formula, space group, case, method, remark, result, lab value
SnSiO₄, F4̄3m, -, DFT (PBEsol), doubtful, hole conductivity effective mass (directional harmonic mean) 2.671 mₑ, -
Cu₂CaGeS₂Se₂, C2, -, DFT-LDA, -, hole conductivity effective mass (directional harmonic mean) 0.797 mₑ, -
Ba₃SrAu₂O, P1, -, DFT (PBEsol), -, DOS within ~0.4 eV of E_F 0.697 states/eV per atom, -
Cd₂Sn₂Sb₃P, C2, -, DFT-LDA, doubtful: it includes the strain energy of another functional's geometry, E_f 0.00 eV/atom, -
CdAu₅P, P4/mmm, -, HSE06 hybrid DFT, -, calculated bandgap 0.00 eV, -
Cr₂AgS₄, Fd3̄m, spins up-up-down-down, HSE06 hybrid DFT, -, calculated bandgap 0.00 eV, -
Ta₄ReTe₁₀, Cm, -, rVV10, -, E_f -0.19 eV/atom, -
Heusler FeCo₂Ge, Fm3̄m, -3% biaxial strain in the (110) plane, DFT-LDA, -, avg. Fermi velocity v_F 1.988 10⁵ m/s; spin polarisation in the vicinity of the Fermi level -67.23 %; largest single-site spin moment (m_max) 2.577 Bohr magnetons, -
fluorite titania, Fm3̄m, -, r2SCAN meta-GGA, -, Poisson's ratio from the Hill-averaged bulk and shear moduli 0.343, "TiO2 (P42/mnm): Poisson's ratio = 0.28 (296 K, purity 99.6%, sample density 4.01 g/cm3)"
PuGa, I4/mmm, -, DFT-LDA, doubtful: it relaxed to a cell whose proportions differ from the given one's by over 8%, average volume per atom 18.7 Å³ per atom, -
zinc-blende beryllium telluride, -, +4.5% shear strain between [110] and [001], GFN1-xTB (tight binding), -, E_strain 10.10 meV/atom; shear stress τ 3.362 GPa, -
Ge5SiC4, R3m, -, rev-vdW-DF2, -, DOS within ~0.2 eV of E_F 0.292 states/eV per atom, -
C₈H₈Br₄, P2₁/c, -, MS1, doubtful, average electron effective mass 2.39 mₑ, -
Hg2PoTe, P4/mmm, +3% uniaxial strain along [110], DFT-LDA, -, average volume per atom 28.3 Å³ per atom, -
Co₆Fe₃Al₂In, Immm, -0.75% uniaxial strain along [100], SevenNet-0 (machine-learned potential), -, E_strain 0.322 meV/atom; stress along the uniaxial loading direction (positive for tension) -1.151 GPa, -
Sr₂CrTaO₆, I4/m, -, evGW0@r2SCAN, not the ground state, onset of the high-absorption region (α ≥ 10/μm) 5.500 eV; reflectance at 589 nm 12.65 %; index of refraction at 589 nm 2.104; imaginary part of the refractive index at 589 nm 0.000; index of refraction at 193 nm 2.490; imaginary part of the refractive index at 193 nm 0.656, -
Co₅Mo₃, P4/mmm, -, EAM (force field), not the ground state; doubtful: it relaxed to a cell whose proportions differ from the given one's by over 8%, incompressibility 172 GPa, -
BaSr3O3, Imm2, -0.5% biaxial strain in the (001) plane, DFT (PBEsol), doubtful: the gap is so narrow that the bands may be inverted, average electron effective mass 0.26 mₑ, -
SrAgSb, P6̄m2, -, r2SCAN meta-GGA, doubtful: the gap is so narrow that the bands may be crossed or inverted, calculated bandgap 0.07 eV, -
Be₂Si₂P₃Sb, C2, -, r2SCAN meta-GGA, -, incompressibility 88 GPa, -
Fr₃RbAg₄, Pmmm, -, HSE12+SOC, -, calculated bandgap 0.00 eV, -
La₄SeS₃O₄, Cm, at 4 GPa, r2SCAN meta-GGA, -, average volume per atom 19.1 Å³ per atom, -
RbNdS₂, R3̄m, +1.5% shear strain between [0001] and [11-20], PBEsol+SOC, -, net magnetization 0.74 Bohr magnetons per atom, -
InGa₃P₂As₂, R3m, -, DFT (PBEsol), -, average volume per atom 22.7 Å³ per atom, -